Simulation summary

formula	space group	system	functional	remark	result
CuPtSb	Cmce	-	r²SCAN	-	a-axis lattice constant 5.394 angstrom; cell parameter along the b axis 12.03 angstrom; lattice parameter c 6.511 angstrom; ρ_calc 11.96 g/cc; avg. NN distance r_NN 2.641 angstrom; shortest interatomic contact 2.619 angstrom
AlLa2Ru2	No. 71	-	r²SCAN	-	a-axis lattice constant 4.009 angstrom; cell parameter along the b axis 6.136 angstrom; lattice parameter c 8.913 angstrom; ρ_calc 7.679 g/cc; avg. NN distance r_NN 2.745 angstrom; shortest interatomic contact 2.533 angstrom
Ca2SnGeTe4	P2/m	Ga substituting for Sn, 1 in 4	r²SCAN	-	a-axis lattice constant 7.675 angstrom; cell parameter along the b axis 4.414 angstrom; lattice parameter c 7.762 angstrom; mean dopant–neighbour distance over the 6 closest atoms 3.060 angstrom; change in average atomic volume -1.413 %
Cs2CdNiF6	Fm-3m	-	PBEsol	not the ground state	a-axis lattice constant 8.589 angstrom
zincblende zinc(II) oxide	-	zinc-site lead, doped with 3.7% lead	HSE06	-	a-axis lattice constant 4.604 angstrom; mean dopant–neighbour distance over the 4 closest atoms 2.278 angstrom; change in average atomic volume 2.264 %
stannite Cu2HgSnSe4	I-42m	Cl substituting for Se, 1 in 16	r²SCAN	-	a-axis lattice constant 5.854 angstrom; lattice parameter c 11.59 angstrom; mean dopant–neighbour distance over the 4 closest atoms 2.702 angstrom; change in average atomic volume 0.520 %
Ba2HIO	No. 12	-	HSE06	-	a-axis lattice constant 14.32 angstrom; cell parameter along the b axis 4.349 angstrom; lattice parameter c 10.75 angstrom; ρ_calc 4.810 g/cc; avg. NN distance r_NN 2.774 angstrom; angle β between the conventional lattice vectors a and c 120.3 degrees
zinc metasilicate (ZnSiO3)	No. 160	oxygen-site nitrogen (site 1 of 3), doped with 4.76% nitrogen	HSE06	-	a-axis lattice constant 3.131 angstrom; lattice parameter c 16.66 angstrom; mean dopant–neighbour distance over the 3 closest atoms 1.820 angstrom; change in average atomic volume 0.253 %
Ni3InAl2	P4/mmm	-	r²SCAN	-	a-axis lattice constant 2.926 angstrom; lattice parameter c 9.014 angstrom; ρ_calc 7.421 g/cc; avg. NN distance r_NN 2.507 angstrom; shortest interatomic contact 2.451 angstrom
ordered GaP0.2Sb0.8	No. 44	-	r²SCAN	-	a-axis lattice constant 4.245 angstrom; cell parameter along the b axis 21.22 angstrom; lattice parameter c 5.977 angstrom; ρ_calc 5.347 g/cc; avg. NN distance r_NN 2.540 angstrom; shortest interatomic contact 2.378 angstrom
As2Cs2Ge	No. 72	-	r²SCAN	-	a-axis lattice constant 7.678 angstrom; cell parameter along the b axis 14.68 angstrom; lattice parameter c 6.643 angstrom
HfPtS4	No. 12	-	r²SCAN+D3(BJ)	-	a-axis lattice constant 13.19 angstrom; cell parameter along the b axis 3.576 angstrom; lattice parameter c 12.03 angstrom; ρ_calc 6.625 g/cc; avg. NN distance r_NN 2.439 angstrom; angle β between the conventional lattice vectors a and c 117.6 degrees
antiferrodistortive strontium titanium oxide	-	titanium-site cadmium, substituted fraction x = 1/8	r²SCAN	-	a-axis lattice constant 5.543 angstrom; lattice parameter c 7.972 angstrom; mean dopant–neighbour distance over the 6 closest atoms 2.130 angstrom; change in average atomic volume 2.769 %
N8TaTi15	No. 44	-	r²SCAN	-	a-axis lattice constant 6.985 angstrom; cell parameter along the b axis 12.11 angstrom; lattice parameter c 7.009 angstrom
Ca2Zn3	No. 127	-	r²SCAN	-	a-axis lattice constant 7.121 angstrom; lattice parameter c 4.570 angstrom; ρ_calc 3.960 g/cc; avg. NN distance r_NN 2.767 angstrom; shortest interatomic contact 2.494 angstrom
AuMnZn6	No. 123	gold-site palladium, substituted fraction x = 1/4	r²SCAN	-	a-axis lattice constant 3.960 angstrom; lattice parameter c 7.260 angstrom; mean dopant–neighbour distance over the 12 closest atoms 2.709 angstrom; change in average atomic volume -0.848 %